low-cristobalite SiO2(101) carrying 4.9 single (Q³) SiOH groups per 100 Å², reaction Sn-O-H* + InMe3 → Sn-O-InMe2* + CH4 (next cycle's ligand exchange; following O-H* + SnCl4 → O-SnCl3* + HCl and then O-SnCl3* + H2O → O-SnCl2(OH)* + HCl and then O-SnCl2(OH)* + H2O → O-SnCl(OH)2* + HCl and then O-SnCl(OH)2* + H2O → O-Sn(OH)3* + HCl; the grafted Sn is bonded to one O and one OH of the surface), 1.63 nm² cell by transition-state theory on r2SCAN+rVV10 (remark: this method missed its lab check on barriers; other bonds change too; the starting surface has a lower form) → log10(kf/s⁻¹) at 400 °C starting from the adsorbed pre-reaction complex 7.6